crystal & system & functional & remark & result \\
\hline
pristine (110) face of NiAl & ordered monolayer of the phosphonic acid C2H7O3P (R-PO(OH)2 → RPO3H* + ½ H2, R = ethyl) & optB88-vdW on rev-vdW-DF2 geometries & this kind of calculation missed its lab check & packing density with the lowest energy per molecule (out of 3.46 and 4.33) 4.33 molecules/nm² \\
bare Au(111) & ordered monolayer of the thiol C11H24OS (R-SH → RS* + ½ H2, R = 11-hydroxyundecyl) & optB88-vdW on rev-vdW-DF2 geometries & this kind of calculation missed its lab check; without the metal adatoms that real thiolates bind; without the herringbone reconstruction & packing density with the lowest energy per molecule (out of 3.92, 4.58 and 5.49) 4.58 molecules/nm² \\
pristine (111) facet of Ag & ordered monolayer of the sulfonic acid C18H38O3S (R-SO3H → RSO3* + ½ H2, R = octadecyl) & BEEF-vdW on rev-vdW-DF2 geometries & this kind of calculation missed its lab check & packing density with the lowest energy per molecule (out of 3.47, 3.97 and 4.63) 3.47 molecules/nm² \\
pristine (111) facet of Al & ordered monolayer of the alcohol C12H26O (R-OH → RO* + ½ H2, R = dodecyl) & r²SCAN+rVV10 on rev-vdW-DF2 geometries & this kind of calculation missed its lab check & packing density with the lowest energy per molecule (out of 3.63, 4.15 and 4.84) 4.15 molecules/nm² \\
bare rutile SnO2(110) & ordered monolayer of the thiol C7H8S (R-SH → RS* + H*, R = benzyl, H* on a surface anion) & BEEF-vdW on rev-vdW-DF2 geometries & this kind of calculation missed its lab check; sensitive to the slab's thickness & packing density with the lowest energy per molecule (out of 2.33, 3.11 and 4.66) 2.33 molecules/nm² \\
pristine (111) facet of Rh & ordered monolayer of the carboxylic acid C7H5F9O2 (R-COOH → RCOO* + ½ H2, R = 1H,1H,2H,2H-perfluorohexyl) & rev-vdW-DF2 & this kind of calculation missed its lab check & packing density with the lowest energy per molecule (out of 2.3, 2.68 and 3.22) 3.22 molecules/nm² \\
clean β-Ga2O3(010) slab & ordered monolayer of the alcohol C18H38O (R-OH → RO* + H*, R = octadecyl, H* on a surface anion) & rev-vdW-DF2 & this kind of calculation missed its lab check; at one density or more, includes a rearrangement of the surface & packing density with the lowest energy per molecule (out of 1.46, 2.91 and 4.37) 1.46 molecules/nm² \\
pristine (110) facet of Ta & ordered monolayer of the carboxylic acid C12H24O2 (R-COOH → RCOO* + ½ H2, R = undecyl) & r²SCAN+rVV10 on rev-vdW-DF2 geometries & this kind of calculation missed its lab check; at one density or more, a carboxylate has bent over, and binds through its carbon too & packing density with the lowest energy per molecule (out of 3.72, 4.35 and 5.21) 3.72 molecules/nm² \\